We ran DFT (PBE) on ZrHfSr2O6 [No. 123] and found that its Hill shear modulus is 94.58 GPa, its E_Hill is 236.6 GPa, its elastic stiffness c11 is 278.1 GPa, its elastic stiffness c12 is 122.3 GPa, its elastic stiffness c13 is 73.92 GPa and its elastic stiffness c33 is 326.8 GPa.
When FeLaO3 [No. 221] is calculated with MACE-MPA-0 (machine-learned potential), the Hill shear modulus is 92.14 GPa, the E_Hill is 234.6 GPa, the elastic stiffness c11 is 292.8 GPa, the elastic stiffness c12 is 112.0 GPa, the elastic stiffness c44 is 93.33 GPa and the Poisson's ratio (Voigt–Reuss–Hill average) is 0.273. Experiment gives FeLaO3 (Pnma) a Young's modulus of 213 GPa (ceramic).
We ran PET-OMat-S (machine-learned potential) on GeSi2C2Sn [No. 156] and found that its Hill shear modulus is 61.53 GPa, its E_Hill is 155.4 GPa, its elastic stiffness c11 is 185.4 GPa, its elastic stiffness c12 is 62.45 GPa, its elastic stiffness c13 is 59.24 GPa and its elastic stiffness c33 is 257.9 GPa.
We ran SevenNet-l3i5 (machine-learned potential) on V2CO [No. 166] and found that its Hill shear modulus is 127.3 GPa, its E_Hill is 321.7 GPa, its elastic stiffness c11 is 367.7 GPa, its elastic stiffness c12 is 100.8 GPa, its elastic stiffness c13 is 189.2 GPa and its elastic stiffness c33 is 365.0 GPa.
When GaYIn2Sc4N8 [No. 71] is calculated with PET-OMAD-S+D3(BJ) (machine-learned potential), the Hill shear modulus is 124.3 GPa, the E_Hill is 307.9 GPa, the highest zone-center phonon frequency of the computed cell is 678.1 cm^-1 and the E_mix (ref. Sc2InYN4 and Sc2InGaN4, both Cmmm) is 16.76 meV atom⁻¹.
We ran PET-OMat-S (machine-learned potential) on Ti2HfN3 [No. 164] and found that its Hill shear modulus is 147.2 GPa, its E_Hill is 369.8 GPa, its elastic stiffness c11 is 433.9 GPa, its elastic stiffness c12 is 141.1 GPa, its elastic stiffness c13 is 174.6 GPa and its elastic stiffness c33 is 423.1 GPa.
When ZnSiO3 [No. 12] is calculated with SevenNet-0 (machine-learned potential), the Hill shear modulus is 50.85 GPa and the E_Hill is 137.6 GPa.
We ran PET-OMAD-S (machine-learned potential) on Pd3Ru [No. 221] and found that its Hill shear modulus is 99.27 GPa, its E_Hill is 259.4 GPa, its highest zone-center phonon frequency of the computed cell is 225.4 cm^-1, its mixing enthalpy (reference states: Pd and Ru, both in space group Fm-3m) is 191.8 meV atom⁻¹, its Poisson's ratio (Voigt–Reuss–Hill average) is 0.307 and its polycrystalline longitudinal elastic wave velocity v_l is 5.379 km/s.
We ran MACE-MPA-0 (machine-learned potential) on Co6Ni2Si3Ge [Pm] and found that its Hill shear modulus is 89.60 GPa, its E_Hill is 236.1 GPa, its highest zone-center phonon frequency of the computed cell is 367.0 cm^-1, its E_mix (ref. Co3NiGe2 and Co3NiSi2, both Pm) is 5.240 meV atom⁻¹, its Poisson's ratio (Voigt–Reuss–Hill average) is 0.317 and its polycrystalline longitudinal elastic wave velocity v_l is 6.484 km/s.
We ran SevenNet-0 (machine-learned potential) on TiCs2PCl [No. 187] and found that its Hill shear modulus is 6.78 GPa, its E_Hill is 18.33 GPa, its elastic stiffness c11 is 32.00 GPa, its elastic stiffness c12 is 24.94 GPa, its elastic stiffness c13 is 5.78 GPa and its elastic stiffness c33 is 49.42 GPa.
When MoWSe4 [No. 187] is calculated with LDA+SOC, the Hill shear modulus is 41.54 GPa, the E_Hill is 99.19 GPa, the elastic stiffness c11 is 202.8 GPa, the elastic stiffness c12 is 42.20 GPa, the elastic stiffness c13 is 12.87 GPa and the elastic stiffness c33 is 52.56 GPa.
We ran PET-OMat-S (machine-learned potential) on Ni2InBi [Pmn21] and found that its Hill shear modulus is 28.47 GPa, its E_Hill is 77.55 GPa, its Poisson's ratio (Voigt–Reuss–Hill average) is 0.362, its polycrystalline longitudinal elastic wave velocity v_l is 3.570 km/s, its transverse sound velocity v_t of the polycrystalline aggregate is 1.661 km/s and its Debye temperature Θ_D from the average sound velocity is 213.5 K.
We ran EAM (force field) on Al5Ni2 [No. 194] (remark: doubtful: it relaxed to a cell whose proportions differ from the given one's by over 8%) and found that its Hill shear modulus is 24.43 GPa, its E_Hill is 66.96 GPa, its elastic stiffness c11 is 117.0 GPa, its elastic stiffness c12 is 68.64 GPa, its elastic stiffness c13 is 72.11 GPa and its elastic stiffness c33 is 115.1 GPa.
When BiAgK2 [No. 63] is calculated with PET-OMat-S (machine-learned potential), the Hill shear modulus is 8.53 GPa, the E_Hill is 21.48 GPa, the Poisson's ratio (Voigt–Reuss–Hill average) is 0.259, the polycrystalline longitudinal elastic wave velocity v_l is 2.442 km/s, the transverse sound velocity v_t of the polycrystalline aggregate is 1.393 km/s and the Debye temperature Θ_D from the average sound velocity is 137.9 K.
We ran DFT (PBEsol) on TaAlO4 [No. 12] and found that its Hill shear modulus is 82.11 GPa, its E_Hill is 215.8 GPa, its Poisson's ratio (Voigt–Reuss–Hill average) is 0.314, its polycrystalline longitudinal elastic wave velocity v_l is 6.882 km/s, its transverse sound velocity v_t of the polycrystalline aggregate is 3.584 km/s and its Debye temperature Θ_D from the average sound velocity is 524.9 K.
We ran MACE-MPA-0 (machine-learned potential) on GaIn3Sb2P2 [No. 38] and found that its Hill shear modulus is 21.21 GPa, its E_Hill is 55.78 GPa, its highest zone-center phonon frequency of the computed cell is 292.4 cm^-1, its E_mix (ref. In3GaSb4 and In3GaP4, both Amm2) is 40.53 meV atom⁻¹, its Poisson's ratio (Voigt–Reuss–Hill average) is 0.315 and its Vickers hardness H_V from an empirical formula is 3.203 GPa.